Calculated properties

Within GGA-PBEsol, the wolframite-type InNbO4 (010) surface (5.8-Å-thick slab) is found to have an IP of 7.22 eV.